First-principles data

When CsBaCl3 (Cmcm) is calculated with r2SCAN+rVV10, the formation energy is -2.69 eV/atom.